DFT results

* FeRh2Zn in Fm-3m, (210) surface: r2SCAN E_surf 2.35 J m⁻²
* Bi7K3Ni6Sc6Se3SrY2 in R3m: r2SCAN+rVV10 net magnetization 0.00 Bohr magnetons per atom